When Ag2Cl8KSn (P-1, #2) is calculated with r2SCAN+rVV10, the average volume per atom is 25.6 Å³ per atom.